DFT results

At the DFT-HSE06 level, substitutional carbon on the oxygen site with additional hydrogen in the vicinity of the amorphous Al2O3/bixbyite In2O3(001) interface (6.2 Å away from interface 1, within the bixbyite In2O3) (remark: one site in one model; the passivant doesn't stay bonded at the defect; includes a wider rearrangement of the stack; an unsure charge correction; its depth differs with its charge; this method missed its lab check) shows a thermodynamic charge transition level ε(+7/+5) above the valence-band maximum of bixbyite In2O3 of 2.02 eV and a thermodynamic charge transition level ε(+5/+3) above the valence-band maximum of bixbyite In2O3 of 2.11 eV.